Q: What does DFT-PBEsol give for CaNiAsN (P4/nmm, tetragonal)?
A: The V/N is 14.5 Å³ per atom.